Calculated properties

Crystal	Case	Functional	Remark	Thermochemical threshold energy at 0 K [eV]
gas-phase dissociative electron attachment e⁻ + LaCl3(NCMe) → LaCl3⁻ + MeCN	NCMe: acetonitrile	PBE0-D3(BJ)//ωB97X-D3(BJ)	not checked against measurements	-0.32
gas-phase ion-pair formation e⁻ + SiH2(SMe2) → SiH2⁻ + Me2S⁺ + e⁻	-	PBE0-D3(BJ)//ωB97X-D3(BJ)	not checked against measurements	8.51
gas-phase dissociative ionization e⁻ + Co(CO)(NO)(NCMe) → Co(CO)(NO)⁺ + MeCN + 2 e⁻	NCMe: acetonitrile	r2SCAN-D4//ωB97X-D3(BJ)	not checked against measurements	9.21
gas-phase dissociative ionization e⁻ + Si(iBu)F3 → Si(iBu)F2⁺ + F + 2 e⁻	-	r2SCAN-D4//ωB97X-D3(BJ)	not checked against measurements	13.98
the gas-phase dissociative electron attachment e⁻ + Hf(O)H2 → HfH2 + O⁻	-	PBE0-D3(BJ)//ωB97X-D3(BJ)	not checked against measurements	6.41
gas-phase dissociative electron attachment e⁻ + GeMeEt → GeEt + CH3⁻	-	PBE0-D3(BJ)//ωB97X-D3(BJ)	not checked against measurements	2.74
electron-impact fragmentation of C₂Cl₄ gas into the cation CCl₂CCl⁺ and the atomic anion Cl⁻	parent molecule: tetrachloroethylene	CCSD(T)//ωB97X-D3(BJ)	not checked against measurements	9.10
the gas-phase dissociative electron attachment e⁻ + La(iPrCp)3 → La(iPrCp)2 + iPrCp⁻	-	r2SCAN-D4//ωB97X-D3(BJ)	not checked against measurements	2.38
capture of a free electron by vapor-phase SiF₃(NH₂) with dissociation to SiF₃⁻ + NH₂	-	CCSD(T)//ωB97X-D3(BJ)	not checked against measurements	2.73
the gas-phase ion-pair formation e⁻ + TeH(NEtMe) → Te(NEtMe)⁺ + H⁻ + e⁻	-	B2GP-PLYP-D3(BJ)//ωB97X-D3(BJ)	not checked against measurements; a ground state's spin is unsure	9.20
gas-phase electron-impact dissociative ionization IrCl₂Br₂ + e⁻ → Br⁺ + IrCl₂Br + 2e⁻	-	r2SCAN-D4//ωB97X-D3(BJ)	not checked against measurements; a ground state's spin is unsure	13.77
gas-phase dissociative ionization e⁻ + YCl3(NCMe) → YCl2(NCMe) + Cl⁺ + 2 e⁻	NCMe: acetonitrile	PBE0-D3(BJ)//ωB97X-D3(BJ)	not checked against measurements	17.98
gas-phase ion-pair formation e⁻ + SiH2(nBu) → SiH2⁻ + nBu⁺ (rearranged) + e⁻	-	CCSD(T)//ωB97X-D3(BJ)	not checked against measurements	8.66
electron-impact fragmentation of GeF(OH)₂ gas into the cation Ge(OH)₂⁺ and the atomic anion F⁻	-	r2SCAN-D4//ωB97X-D3(BJ)	not checked against measurements	9.53
SiH₃⁻ + Ir(CO) fragmentation channel in DEA to gaseous Ir(SiH₃)(CO)	-	CCSD(T)//ωB97X-D3(BJ)	not checked against measurements; includes a large, rough spin-orbit shift	1.54
the gas-phase dissociative ionization e⁻ + Sn(SiMe3)Cl3 → SnCl3⁺ + SiMe3 + 2 e⁻	-	PBE0-D3(BJ)//ωB97X-D3(BJ)	not checked against measurements	11.75
the gas-phase dissociative ionization e⁻ + IrCp(C4H6) → IrCp⁺ + 1,3-C4H6 + 2 e⁻	ligand: butadiene	PBE0-D3(BJ)//ωB97X-D3(BJ)	not checked against measurements	11.24
EI fragmentation MoCl(CO)₃ + e⁻ → [CO]⁺ + MoCl(CO)₂ + 2e⁻ (gas phase)	-	CCSD(T)//ωB97X-D3(BJ)	not checked against measurements; a ground state's spin is unsure	15.85
F⁻ production by DEA to gas-phase InFI with InI as the neutral fragment	-	B2GP-PLYP-D3(BJ)//ωB97X-D3(BJ)	not checked against measurements	-0.58
the gas-phase dissociative electron attachment e⁻ + MoF5(NH2) → MoF4(NH2)⁻ + F	-	CCSD(T)//ωB97X-D3(BJ)	not checked against measurements; some of this molecule's thresholds have a large triples correction	0.67
H⁻ production by DEA to gas-phase CF₃OH with CF₃O as the neutral fragment	parent molecule: trifluoromethanol	ωB97M-V//ωB97X-D3(BJ)	not checked against measurements	4.24
the gas-phase dissociative ionization e⁻ + GeH2(NHMe2) → GeH(NHMe2)⁺ + H + 2 e⁻	-	r2SCAN-D4//ωB97X-D3(BJ)	not checked against measurements	9.18
gas-phase ion-pair formation e⁻ + SiCpF → SiF⁺ + Cp⁻ + e⁻	-	PBE0-D3(BJ)//ωB97X-D3(BJ)	not checked against measurements	9.10
the gas-phase ion-pair formation e⁻ + SeHI → SeH⁺ + I⁻ + e⁻	-	ωB97M-V//ωB97X-D3(BJ)	not checked against measurements	8.45
gas-phase dissociative ionization e⁻ + GeH3(SMe) → GeH2(SMe)⁺ + H + 2 e⁻	-	r2SCAN-D4//ωB97X-D3(BJ)	not checked against measurements	10.38
the gas-phase dissociative ionization e⁻ + c-C4H7F → C4H6F (SMILES F[C]1CCC1) + H⁺ + 2 e⁻	parent molecule: fluorocyclobutane	r2SCAN-D4//ωB97X-D3(BJ)	-	17.57
I⁻ production by DEA to gas-phase GeClI₃ with GeClI₂ as the neutral fragment	-	PBE0-D3(BJ)//ωB97X-D3(BJ)	not checked against measurements	-0.62
the gas-phase dissociative electron attachment e⁻ + WOCl4(SMe2) → WCl4(SMe2) + O⁻	-	ωB97M-V//ωB97X-D3(BJ)	not checked against measurements	3.96
gas-phase dissociative ionization e⁻ + i-C3F7CN → CF3CFCN + CF3⁺ + 2 e⁻	parent molecule: heptafluoroisobutyronitrile	r2SCAN-D4//ωB97X-D3(BJ)	-	12.12
gas-phase dissociative ionization e⁻ + nHexNH2 → CH3CH2CH2CH2CH2CHNH2⁺ + H + 2 e⁻	parent molecule: hexylamine	ωB97M-V//ωB97X-D3(BJ)	-	9.29
the gas-phase ion-pair formation e⁻ + BF2Br → BFBr⁺ + F⁻ + e⁻	-	B2GP-PLYP-D3(BJ)//ωB97X-D3(BJ)	not checked against measurements	11.43
NH₂⁻ + MoO₂ fragmentation channel in DEA to gaseous MoO₂(NH₂)	-	ωB97M-V//ωB97X-D3(BJ)	not checked against measurements	3.52